Calculated properties

CdSiAs2 [Pna21]
functional: r2SCAN
average volume per atom: 24.0 Å³ per atom

Li3La3Sb4 [I-43d], (211) surface
functional: r2SCAN
surface energy per unit area: 0.53 J m-2

Bi1 O4 Y1 [P4/nbm, no. 125]
functional: HSE06+D3
average volume per atom: 12.6 Å³ per atom

Cd1 Mg2 Te3 [Cc, no. 9]
functional: r²SCAN+rVV10
average volume per atom: 33.8 Å³ per atom

Al1 Ba1 La1 O6 Sn1 [F-43m, no. 216]
functional: a calculation of effective masses (r²SCAN on HSE06's structure, without spin-orbit coupling)
electron effective mass for density of states calculations: 47.67 m₀
m*<sub>DOS</sub>,h: 6.24 m₀
mean hole effective mass m<sub>h</sub>*: 1.78 m₀
minimum interband spacing to the next-higher band over near-edge electron states: 0.00 eV
energy separation between the CBM and the opposite-spin conduction band edge: 0.00 eV
vertical energy gap from the conduction band edge to the next band up: 0.14 eV

O6 Ta1 V2 [P4<sub>2</sub>/mnm, no. 136]
functional: r2SCAN
maximum atomic magnetic moment μ<sub>max</sub>: 1.20 μB
saturation magnetization: 0.37 T
magnitude of the spin polarization at the Fermi level: 100 %
E(lowest non-FM order) − E(FM): 33 meV per magnetic atom

Al2 Ca2 Cd15 O32 Si6 [P-1, no. 2]
functional: r2SCAN
crystal density: 5.47 g cm⁻³

Rb1 Te20 Y7 [C2/c, no. 15]
functional: r²SCAN+rVV10
net magnetization: 0.00 μ_B/atom

As3 S4 W2 [P312, no. 149]
functional: HSE06
calculated bandgap: 1.19 eV

Cs1 Fe1 Ir1 Sc4 Te2 [P4/mmm, no. 123]
functional: r2SCAN
ΔE<sub>f</sub>: -0.94 eV/atom

FeAl [P4/mmm]
functional: r2SCAN
crystal density: 5.38 g cm⁻³
formation energy with respect to competing phases: -11 meV/atom
cohesive energy: 4.38 eV/atom
DOS at the Fermi level: 0.23 per eV per atom
lab value: FeAl (Pm-3m): density 5.56 g/cm³

Cl1 La4 O8 P1 Si2(100) [P2<sub>1</sub>/m, no. 11]
functional: HSE06, as a correction to r²SCAN
ionisation potential at the HSE06 level: 4.39 eV
HSE06 electron affinity: 1.28 eV

Al5 Cu2 Mn9 [R-3m, no. 166]
functional: r2SCAN
G: 48 GPa
tensile modulus: 121 GPa

Hf3 Mg2 Se8 [P2<sub>1</sub>3, no. 198], point defect Li<sub>i</sub>
functional: r²SCAN+rVV10
remark: may include the filling of a band
interstitial lithium binding energy: 1.31 eV
insertion voltage for a single Li atom: 1.31 V

LiB22N22 [C2/m]
functional: r²SCAN+D4
ΔE<sub>f</sub>: -1.34 eV/atom

MgRuGa2 [P21/c], (011) surface
functional: r2SCAN
remark: on (011), nearest to Ru
r²SCAN barrier height E<sub>b</sub> for dissociative chemisorption of gaseous H<sub>2</sub>: 0.13 eV
r2SCAN TS energy for H<sub>2</sub> dissociation relative to the gas-phase molecule and clean surface: 0.13 eV
r2SCAN dissociative adsorption energy of H<sub>2</sub> (adjacent fragments): -1.29 eV

Ag15 Ir15 Pd2 S32 [Pm, no. 6]
functional: r²SCANh
average volume per atom: 19.5 Å³ per atom

Cu2 Ge3 O8 [C2/m, no. 12]
functional: r²SCAN+U+rVV10
bulk modulus B: 83 GPa

Ra2N [P-3m1], (01-11) surface
functional: r²SCAN+D4
electron work function: 2.04 eV

Re2 Rh3 Ta1 [P2/c, no. 13]
functional: r2SCAN
bulk modulus B: 312 GPa

SnTaS3 [P1]
functional: RPBE
remark: on (001)
PZC (RPBE): 0.55 V
double-layer capacitance (RPBE): 12.2 μF/cm²

Gd12 O36 V11 [P-1, no. 2]
functional: r2SCAN
crystal density: 7.35 g cm⁻³
formation energy with respect to competing phases: 16 meV/atom
cohesive energy: 6.68 eV/atom

CrVO4-type FeVO<sub>4</sub>
functional: HSE06
calculated bandgap: 3.40 eV
lab value: FeVO4 (phase I, P-1): band gap 2.1 eV

Ag1 F3 [P3<sub>2</sub>21, no. 154]
functional: r2SCAN
G: 12 GPa
tensile modulus: 31 GPa